DFT results

Task: estimate the PBE result for VMnFe4 (P63mc, hexagonal) (remark: doubtful).
Answer: density of states within about 0.4 eV of the Fermi level 1.172 states/eV per atom, spin polarisation near the Fermi level -13.36 % and largest spin moment on one atom 3.376 μB

Task: estimate the LDA result for lanthanum oxyselenide (P-3m1, trigonal) (+2% uniaxial strain along [0001], other dimensions held).
Answer: electron effective mass 0.80 m_e